DFT-r2SCAN predicts that orthorhombic Ti$_{2}$Cu$_{2}$Zn (space group Cmmm) has a single-crystal elastic constant C44 of 20.1 GPa, a single-crystal elastic constant C55 of 64.8 GPa and a single-crystal elastic constant C66 of 89.9 GPa.
DFT-r2SCAN gives monoclinic Sc$_{4}$SbAsTe$_{2}$ (space group P2/m) a 3d orbital population per Sc atom (occupied states) of 1.9, a barycentre of the filled part of the Sc 3d band referenced to the Fermi energy of -2.81 eV, a 5s orbital population per Sb atom (occupied states) of 1.6, a barycentre of the filled part of the Sb 5s band referenced to the Fermi energy of -10.09 eV, a 5p orbital population per Sb atom (occupied states) of 4.0 and a barycentre of the filled part of the Sb 5p band referenced to the Fermi energy of -3.13 eV.
DFT-r2SCAN gives Pd4Pt2Cu3 (space group C2/m) a DOS at E$_{F}$ with SOC of 1.02 per eV per atom.
DFT-r2SCAN predicts that monoclinic Ca$_{2}$Pt$_{2}$In (space group C2/c) has a density of states at the Fermi energy of 0.32 per eV per atom.
DFT-r2SCAN gives HfZrSnN (space group P-6m2) a bulk modulus of 153 GPa.
r2SCAN+U gives tetragonal Sr$_{2}$MnRhO$_{6}$ (space group I4/m) a crystal density of 6.15 g/cm^3.
DFT-r2SCAN predicts that monoclinic Cr$_{2}$PdAu$_{6}$ (space group C2/m) has a shear elastic modulus of 40.8 GPa, a Young's modulus of 112 GPa, a Poisson's ratio σ of 0.37, a crystal density of 15.4 g/cm^3, a bulk modulus B of 144 GPa and an A^U of 0.71.
r2SCAN+rVV10 predicts that orthorhombic Cd(NH$_{3}$)$_{2}$B$_{6}$O$_{10}$N$_{2}$H$_{6}$ (space group Fdd2) has a hull distance of 0.0 meV atom⁻¹, a cohesive energy per atom of 4.99 eV/atom and a crystal density of 2.71 g/cm^3.
DFT-r2SCAN gives monoclinic Sr$_{2}$VN$_{3}$ (space group C2/c) a 3d orbital population per V atom (occupied states) of 3.2, an occupied V 3d band center relative to the valence band maximum of -2.72 eV, a 2p orbital population per N atom (occupied states) of 4.4 and an occupied N 2p band center relative to the valence band maximum of -1.90 eV.
r2SCAN shifted to the HSE06 gap gives BaSnTeO6 (space group P312) a static index of refraction (electronic only) of 1.78, a high-frequency dielectric constant of 3.18, a refractive index at a wavelength of 589 nm of 1.81, a double refraction at long wavelengths of 0.027, a 589 nm birefringence of 0.029 and a V-number of 44.
DFT-r2SCAN gives orthorhombic Pt$_{2}$CuSn (space group Pmmn) an enthalpy of formation of -0.35 eV/atom.
DFT-r2SCAN predicts that orthorhombic HfNb$_{2}$C$_{3}$ (space group Immm) has a bulk modulus of 291 GPa.
r2SCAN+U gives W2(HPO4)3(PO4) (space group P1) a mean atomic volume of 11.5 Å3/atom.
DFT-r2SCAN predicts that orthorhombic Sr$_{2}$PdPtAl$_{4}$ (space group Amm2) has a bulk modulus of 61 GPa.
DFT-r2SCAN gives Ba3Ga2Si3 (space group Cmcm) a L* of 74, an a* of -1, a CIE 1976 b* coordinate of -2 and a chroma (C*$_{ab}$) of 2.
DFT-r2SCAN predicts that orthorhombic La$_{2}$NiZn$_{3}$ (space group Pmm2) has an enthalpy of formation of -0.35 eV/atom.
DFT-r2SCAN gives tetragonal LaNi$_{2}$Al$_{9}$ (space group I4$_{1}$/amd) a 3p orbital population per Al atom (occupied states) of 2.2 and a barycentre of the filled part of the Al 3p band referenced to the Fermi energy of -4.30 eV.
DFT-r2SCAN gives rhombohedral Sr$_{2}$PdPt$_{3}$ (space group R-3m) a single-crystal elastic constant C11 of 201 GPa, a single-crystal elastic constant C12 of 91.3 GPa, a single-crystal elastic constant C13 of 80.1 GPa, a single-crystal elastic constant C33 of 181 GPa, a single-crystal elastic constant C44 of 42.4 GPa and a single-crystal elastic constant C14 of 6.8 GPa.
DFT-r2SCAN predicts that orthorhombic MgCoGa$_{3}$ (space group Pnma) has a bare Drude plasma energy of 3.88 eV, a lowest bare plasma energy over all polarisations of 3.16 eV, a lowest-energy plasmon of 14.57 eV, a fraction of incident sunlight absorbed by an opaque specimen of 38 %, a T$_{lum}$ (film thickness 10 nm) of 18 % and a bandwidth of hyperbolic dispersion of 0.00 eV.
r2SCAN+rVV10 gives tetragonal RbKGeBr$_{4}$ (space group I4mm) an effective mass of holes in the a–b plane of 0.097 m_0.
DFT-r2SCAN gives 155Gd Mössbauer spectroscopy of tetragonal CeGdPt$_{6}$ (space group P4/mmm) a gadolinium isomer shift δ$_{IS}$ (rel. to source in SmPd$_{3}$ matrix) of 0.13 mm/s, an eQV_zz(Gd) of 0.17 mm/s, an electric field gradient (EFG) V$_{zz}$ at gadolinium nuclei of 0.39 ×10²¹ V/m² and a Gd-site field-gradient asymmetry parameter of 0.00.
DFT-r2SCAN predicts that tetragonal MoPd$_{6}$Cu (space group P4/mmm) (remark: metallic, and in good metals electrons carry most of the heat) has a ratio of bulk modulus to shear modulus of 2.56, a longitudinal sound velocity of 5.17 km s⁻¹, a shear-wave speed c$_{s}$ of 2.62 km s⁻¹, a Debye velocity of 2.94 km s⁻¹, a Debye temperature (Θ$_{D}$) of 358 K and a minimum lattice thermal conductivity of 0.97 W/m-K.
r2SCAN+SOC predicts that C8H10N6O5 (space group P21) has a valence-band spin splitting of 0.00 meV and a spin splitting of the conduction band of 0.00 meV.
DFT-r2SCAN gives MgPd3 (space group P63/mmc) a magnetic moment on the palladium atom of 0.06 μB.